Computed values

- gas-phase reaction WO2 → WO + O: PBE0-D3(BJ) d_reactant(W-O), leaving ligand 1.678 Å, Σ(Wiberg-Mayer bond orders) to the leaving ligand 2.07, relaxed force constant (1/compliance constant) of the scissile bond 946 N/m, Bader charge of the leaving ligand in the reactant -0.86 e, D_e to unrelaxed fragments 658 kJ/mol
- the gas-phase reaction WO2(OMe)2 → WO2(OMe) + OMe: PBE0-D3(BJ) d_reactant(W-O), leaving ligand 1.855 Å, Σ(Wiberg-Mayer bond orders) to the leaving ligand 0.90, relaxed force constant (1/compliance constant) of the scissile bond 455 N/m, Bader charge of the leaving ligand in the reactant -0.53 e, D_e to unrelaxed fragments 465 kJ/mol